Simulation summary

compound	space group	case	functional	remark	result
ZrTiSi4	F222	As substituting for Si (AsSi) (next to 9 Si, 2 Ti and 3 Zr), with 4.17% arsenic	DFT (PBEsol)	-	lattice parameter along the a axis 4.929 Å; cell length b 8.434 Å; c-axis lattice parameter 8.736 Å; average distance from the dopant site to its 14 nearest neighbors 2.916 Å; per-atom volume change ΔV/V_0 0.295 %
BaSr2P2O8	R-3m	Y substituting for Sr, 1 in 4	DFT (PBE)	doubtful	max. atomic spin moment m_s 0.540 Bohr magnetons